hexagonal NaMo3S3 (space group P63/m, No. 176), (0001) slab, thickness t = 6.6 Å by PBE => calculated energy band gap 0.00 eV
tetragonal Cs2RbI3 (space group I4/mmm, No. 139), (110) slab, thickness t = 7.5 Å by PBEsol => electron affinity 1.54 eV
rhombohedral GeSb2Se4 (space group R3m, No. 160), titanium atom occupying an antimony lattice site (TiSb) (site 1 of 2), Ti doping level: 12.5% by rev-vdW-DF2 (remark: doubtful: the moment doesn't fit the electron count, so bands are partly filled on this k-mesh) => calculated electronic gap between occupied and empty levels 0.000 eV
gallium phosphide by PBE => calculated largest Eg near the Fermi energy 1.577 eV, calculated electronic gap between occupied and empty levels 1.577 eV [experiment: band gap = 2.25 eV (zincblende, indirect)]